{"compound": "amorphous InGaZnO4 with a low mass density of 4.75 g cm⁻³", "system": "O atom (bonded to 1 In, 1 Ga and 1 Zn; 3.37 Å from the defect) at interstitial H (charge -1; as H on metal; nearest metals In at 1.8 Å, Ga at 2.7 Å, Zn at 2.8 Å, Ga at 3.1 Å and In at 3.3 Å)", "method": "r²SCAN", "remark": "such values missed their lab check; a learned potential made the glass; usually not the lowest form at this charge", "¹⁷O quadrupole coupling C_Q (eQV_zz/h) [MHz]": 4.76, "η_Q": 0.65}
{"compound": "amorphous indium-gallium oxide (1:2 In:Ga)", "system": "O atom (bonded to 2 Ga at 1.80 to 1.82 Å), quenched, defect-free, sample ID 2", "method": "r²SCAN", "remark": "such values missed their lab check; a learned potential made the glass", "¹⁷O quadrupole coupling C_Q (eQV_zz/h) [MHz]": -5.33, "η_Q": 0.63}
{"compound": "non-crystalline In–Ga–Zn oxide with [In]:[Ga]:[Zn] = 2:2:1", "system": "O atom (bonded to 2 Ga and 2 Zn at 1.92 to 2.19 Å), quenched, defect-free, sample ID 4", "method": "r²SCAN", "remark": "such values missed their lab check; a learned potential made the glass", "¹⁷O quadrupole coupling C_Q (eQV_zz/h) [MHz]": -2.97, "η_Q": 0.33}
{"compound": "non-crystalline In–Ga–Zn oxide with [In]:[Ga]:[Zn] = 2:3:1", "system": "O atom (bonded to 1 In, 1 Ga and 2 Zn; 3.52 Å from the defect) at interstitial H (charge +1; as a hydroxyl; nearest metals Ga at 2.4 Å, Ga at 2.5 Å, Ga at 2.8 Å, Ga at 2.8 Å and In at 3.2 Å)", "method": "r²SCAN", "remark": "such values missed their lab check; a learned potential made the glass", "¹⁷O quadrupole coupling C_Q (eQV_zz/h) [MHz]": 3.16, "η_Q": 0.89}
{"compound": "non-crystalline In–Ga–Zn oxide with [In]:[Ga]:[Zn] = 5:1:6", "system": "O atom (neighbours Zn at 2.00 Å (which has 5 O), In at 2.16 Å (6 O), In at 2.20 Å (6 O), In at 2.21 Å (6 O); 3.61 Å from the defect) at an O vacancy holding one H (charge -1; as H on metal; the missing O was bonded to 4 In; nearest metals In at 1.7 Å, In at 2.2 Å, In at 2.3 Å, In at 2.6 Å and In at 3.7 Å)", "method": "LAK on r²SCAN geometries", "remark": "such values missed their lab check; a learned potential made the glass; it may ionize in a larger cell; metals trap two of the electrons, and in HSE06 such forms are almost never as stable as charge +1", "¹⁷O quadrupole coupling C_Q (eQV_zz/h) [MHz]": 2.32, "η_Q": 0.03}
{"compound": "In2O3 (amorphous)", "system": "O atom (bonded to 4 In; 2.90 Å from the defect) at an O vacancy (charge +2; the missing O was bonded to 3 In; nearest metals In at 2.4 Å, In at 2.6 Å, In at 2.8 Å, In at 3.8 Å and In at 3.9 Å)", "method": "LAK on r²SCAN geometries", "remark": "such values missed their lab check; a learned potential made the glass; the sign means little, as η is near 1", "¹⁷O quadrupole coupling C_Q (eQV_zz/h) [MHz]": 2.88}
{"compound": "amorphous gallium-zinc oxide (2:1 Ga:Zn)", "system": "O atom (bonded to 1 Ga and 3 Zn; 3.19 Å from the defect) at an O vacancy holding one H (charge -1; as H on metal; the missing O was bonded to 2 Ga and 2 Zn; nearest metals Ga at 1.1 Å, Ga at 1.7 Å, Zn at 2.5 Å, Ga at 3.2 Å and Zn at 3.4 Å)", "method": "LAK on r²SCAN geometries", "remark": "such values missed their lab check; a learned potential made the glass; metals trap two of the electrons, and in HSE06 such forms are almost never as stable as charge +1; includes a lasting rearrangement of the glass", "¹⁷O quadrupole coupling C_Q (eQV_zz/h) [MHz]": 3.61}
{"compound": "non-crystalline In–Ga–Zn oxide with [In]:[Ga]:[Zn] = 4:2:3", "system": "O atom (bonded to 2 Ga and 1 Zn at 1.86 to 2.07 Å), quenched, defect-free, sample ID 2", "method": "HSE06 on r²SCAN geometries", "remark": "such values missed their lab check; a learned potential made the glass; the sign means little, as η is near 1", "¹⁷O quadrupole coupling C_Q (eQV_zz/h) [MHz]": 4.86}
{"compound": "non-crystalline In–Ga–Zn oxide with [In]:[Ga]:[Zn] = 1:1:2", "system": "O atom (bonded to 1 Ga and 2 Zn; 3.18 Å from the defect) at interstitial H (charge -1; as a hydroxyl; nearest metals Zn at 2.3 Å, Zn at 2.4 Å, In at 2.5 Å, Ga at 2.6 Å and Ga at 2.8 Å)", "method": "r²SCAN", "remark": "such values missed their lab check; a learned potential made the glass; it may ionize in a larger cell; metals trap two of the electrons, and in HSE06 such forms are almost never as stable as charge +1; the sign means little, as η is near 1", "¹⁷O quadrupole coupling C_Q (eQV_zz/h) [MHz]": 3.84, "η_Q": 0.91}
{"compound": "amorphous gallium-zinc oxide (1:1 Ga:Zn)", "system": "O atom (bonded to 1 Ga and 3 Zn; 3.68 Å from the defect) at an O vacancy (charge +2; the missing O was bonded to 1 Ga and 3 Zn; nearest metals Ga at 2.1 Å, Zn at 2.2 Å, Zn at 2.2 Å, Zn at 2.2 Å and Ga at 3.0 Å)", "method": "LAK on r²SCAN geometries", "remark": "such values missed their lab check; a learned potential made the glass; includes a lasting rearrangement of the glass", "¹⁷O quadrupole coupling C_Q (eQV_zz/h) [MHz]": 1.64}
{"compound": "non-crystalline In–Ga–Zn oxide with [In]:[Ga]:[Zn] = 1:2:1", "system": "O atom (bonded to 1 In, 1 Ga and 2 Zn at 1.87 to 2.36 Å), quenched, defect-free, sample ID 2", "method": "r²SCAN", "remark": "such values missed their lab check; a learned potential made the glass", "¹⁷O quadrupole coupling C_Q (eQV_zz/h) [MHz]": -2.49, "η_Q": 0.84}
{"compound": "amorphous In-Ga-Zn oxide (In:Ga:Zn = 3:1:1)", "system": "O atom (bonded to 1 In, 1 Ga and 1 Zn at 1.79 to 2.11 Å), defect-free, quenched sample 4", "method": "LAK on r²SCAN geometries", "remark": "such values missed their lab check; a learned potential made the glass", "¹⁷O quadrupole coupling C_Q (eQV_zz/h) [MHz]": 5.22}
{"compound": "non-crystalline In–Ga–Zn oxide with [In]:[Ga]:[Zn] = 1:3:6", "system": "O atom (bonded to 2 In and 1 Ga at 1.83 to 2.31 Å), quenched, defect-free, sample ID 2", "method": "r²SCAN", "remark": "such values missed their lab check; a learned potential made the glass", "¹⁷O quadrupole coupling C_Q (eQV_zz/h) [MHz]": 4.39, "η_Q": 0.58}
{"compound": "amorphous In-Ga-Zn oxide (In:Ga:Zn = 1:3:2)", "system": "O atom (bonded to 2 In and 1 Ga; 3.53 Å from the defect) at interstitial H (charge +1; as a hydroxyl; nearest metals Zn at 2.4 Å, Ga at 2.4 Å, In at 2.7 Å, Zn at 3.1 Å and In at 3.1 Å)", "method": "LAK on r²SCAN geometries", "remark": "such values missed their lab check; a learned potential made the glass", "¹⁷O quadrupole coupling C_Q (eQV_zz/h) [MHz]": 4.76}
{"compound": "non-crystalline In–Ga–Zn oxide with [In]:[Ga]:[Zn] = 1:1:4", "system": "O atom (bonded to 1 In and 3 Zn at 2.02 to 2.11 Å), quenched, defect-free, sample ID 1", "method": "HSE06 on r²SCAN geometries", "remark": "such values missed their lab check; a learned potential made the glass", "¹⁷O quadrupole coupling C_Q (eQV_zz/h) [MHz]": -3.59}
{"compound": "non-crystalline In–Ga–Zn oxide with [In]:[Ga]:[Zn] = 3:1:2", "system": "O atom (bonded to 1 In, 1 Ga and 1 Zn at 1.89 to 2.10 Å) (the higher in coupling of 2 such), quenched, defect-free, sample ID 5", "method": "HSE06 on r²SCAN geometries", "remark": "such values missed their lab check; a learned potential made the glass", "¹⁷O quadrupole coupling C_Q (eQV_zz/h) [MHz]": 4.98}
{"compound": "amorphous indium-gallium oxide (3:1 In:Ga)", "system": "O atom (bonded to 4 In at 2.18 to 2.59 Å), quenched, defect-free, sample ID 3", "method": "r²SCAN with semicore states", "remark": "such values missed their lab check; a learned potential made the glass; the sign means little, as η is near 1", "¹⁷O quadrupole coupling C_Q (eQV_zz/h) [MHz]": 2.07}
{"compound": "non-crystalline In–Ga–Zn oxide with [In]:[Ga]:[Zn] = 2:1:1", "system": "O atom (bonded to 2 In and 1 Ga; 3.53 Å from the defect) at an O vacancy holding two H (charge +2; as one H on metal and a hydroxyl; the missing O was bonded to 2 Ga and 1 Zn; nearest metals Ga at 1.8 Å, Ga at 1.9 Å, Zn at 2.1 Å, Ga at 2.5 Å and Ga at 3.7 Å)", "method": "LAK on r²SCAN geometries", "remark": "such values missed their lab check; a learned potential made the glass", "¹⁷O quadrupole coupling C_Q (eQV_zz/h) [MHz]": -2.71}
{"compound": "amorphous Ga-Zn oxide (Ga:Zn = 1:2)", "system": "O atom (bonded to 1 Ga and 3 Zn at 1.86 to 2.10 Å), defect-free, quenched sample 1", "method": "HSE06 on r²SCAN geometries", "remark": "such values missed their lab check; a learned potential made the glass", "¹⁷O quadrupole coupling C_Q (eQV_zz/h) [MHz]": -1.79}
{"compound": "amorphous gallium-zinc oxide (1:5 Ga:Zn)", "system": "O atom (bonded to 4 Zn; 2.88 Å from the defect) at an O vacancy holding one H (charge +1; as H on metal; the missing O was bonded to 2 Ga and 1 Zn; nearest metals Ga at 1.7 Å, Zn at 1.8 Å, Ga at 3.0 Å, Zn at 3.5 Å and Zn at 3.5 Å)", "method": "HSE06 on r²SCAN geometries", "remark": "such values missed their lab check; a learned potential made the glass; includes a lasting rearrangement of the glass", "¹⁷O quadrupole coupling C_Q (eQV_zz/h) [MHz]": 1.32}
{"compound": "amorphous indium-gallium oxide (1:1 In:Ga)", "system": "O atom (bonded to 2 In and 1 Ga; 2.56 Å from the defect) at interstitial H (charge -1; as H on metal; nearest metals Ga at 1.6 Å, Ga at 2.0 Å, Ga at 2.8 Å, In at 3.2 Å and In at 3.2 Å)", "method": "LAK on r²SCAN geometries", "remark": "such values missed their lab check; a learned potential made the glass; usually not the lowest form at this charge", "¹⁷O quadrupole coupling C_Q (eQV_zz/h) [MHz]": 5.07}